cubic BaTiO3, +2% biaxial strain in the (001) plane by PBEsol (remark: doubtful) => directionally averaged hole effective mass (harmonic mean) 1.157 m₀
Li2ZrTeO6 (R3), -0.8% biaxial strain in the (0001) plane by PBE => directionally averaged hole effective mass (harmonic mean) 2.703 m₀, strain energy per atom 1.128 meV per atom, direction-averaged in-plane stress σip (positive for tension) -1.761 GPa